Calculated properties

FrLiHgPo2 in Cmme | r2SCAN+rVV10 | V_zz(Fr) 9.10 ×10²¹ V/m² | asymmetry parameter of the electric field gradient at Fr 0.21 | V_zz(Li) 0.038 ×10²¹ V/m² | asymmetry parameter of the electric field gradient at Li 0.52 | magnitude of e²qQ/h at the Li site 0.036 MHz | highest-frequency Li NQR line 0.019 MHz
Ca₂AuAl intermetallic in P2₁/m | r²SCAN | Ca 3d contribution to N(E_F) in states per eV per Ca atom 0.47 | Au 5d contribution to N(E_F) in states per eV per Au atom 0.084 | Al 3p contribution to N(E_F) in states per eV per Al atom 1.09
Bi₂AuNpO₈ (bismuth gold neptunium oxide) in P1̄ | r²SCAN | energy separation between the two highest valence bands 0.47 eV
RbPt₄O₈ (rubidium platinum oxide) in R3̄m | r²SCAN | density of states at the Fermi level with spin-orbit coupling 0.55 per eV per atom | spin-orbit-corrected cohesive energy E_coh 4.12 eV/atom
SO₃ in Ama2 | r2SCAN+rVV10 | V_zz(S) -11.1 ×10²¹ V/m² | asymmetry parameter of the electric field gradient at S 0.13 | magnitude of e²qQ/h at the S site 18.6 MHz | highest-frequency S NQR line 9.31 MHz
Sc5Ga4 in C2/m | r²SCAN | density of states at the Fermi level 0.61 per eV per atom
KCeF5 in Immm | r²SCAN | 3p orbital population per K atom (occupied states) 6.0 | band center ε_3p − E_VBM of occupied K states -8.91 eV | 5d orbital population per Ce atom (occupied states) 1.2 | band center ε_5d − E_VBM of occupied Ce states -1.80 eV | 4f orbital population per Ce atom (occupied states) 0.8 | band center ε_4f − E_VBM of occupied Ce states -0.73 eV
La3InSn6 in Cmmm | r²SCAN | ω_p 3.81 eV | rms Fermi velocity ⟨v_F²⟩^(1/2) 5.63 ×10⁵ m/s | bulk resistivity × electron mean free path 21.4 ×10⁻¹⁶ Ω m² | lowest plasma frequency ω_p 2.98 eV | plasma frequency along the direction where it is highest 4.28 eV | electrical resistivity times electron mean free path (ρ·λ) for transport along the best axis 17.7 ×10⁻¹⁶ Ω m²